First-principles data

Compound & Symmetry & Theory & Average DOS within approximately ±0.2 eV of the Fermi level [states/eV per atom] \\
\hline
hexagonal Pt₃Pd & P6₃/mmc & r2SCAN+D3(BJ)-ATM & 1.733 \\